Within r²SCAN, O_i in amorphous InGaZnO4 (at a site where it rests at charge 0 as a peroxide ion, with O bonded to Ga at 1.94 Å, Ga at 2.32 Å, and O bonded to Ga at 1.89 Å, Zn at 2.27 Å, Zn at 2.36 Å) (remark: a learned potential made the glass; not checked against measurements, and a related check on crystals missed; a single hole may be bound too weakly; one site in one model) is found to have a transition level below conduction band (0/-1) of 0.68 eV, a transition level below conduction band (-1/-2) of 1.21 eV, a transition level above valence band (0/-1) of 0.76 eV and a transition level above valence band (-1/-2) of 0.23 eV.
V_Si near the HfO2/Si(001) interface (HfO2/Si(001) interface 1 at the upper face of the Si, 1.7 Å deep in Si, site with Si coordination number 4) was studied in HSE06 (remark: one site in one model; includes a wider rearrangement of the stack; not converged with the cell's size; this method missed its lab check), where its effective correlation energy U (charge +1) equals 1.27 eV and its effective correlation energy U (charge 0) equals -0.66 eV.
adsorbed H2 on Mo(110) (cyclopentadienyl precoverage 2.3 nm⁻²) (in-plane cell area 1.75 nm²) was studied in RPBE//rev-vdW-DF2 (remark: the same calculation in rev-vdW-DF2 missed its lab check on clean surfaces; an adsorbed state may be short-lived), where its adsorption energy (negative if bound) equals -0.08 eV.
the gas-phase dissociative electron attachment e⁻ + PhPO3H2 → C6H6O3P⁻ (SMILES [O]P(=O)(O)c1ccccc1) + H (parent molecule: phenylphosphonic acid) was studied in B2GP-PLYP-D3(BJ)//ωB97X-D3(BJ) (remark: not checked against measurements), where its thermochemical threshold energy at 0 K equals 0.54 eV.